{"formula": "Li3Co4S8", "sg": "No. 164", "xc": "r2SCAN", "relative contribution of sulfur p orbitals to the density of states at the Fermi energy [%]": 60}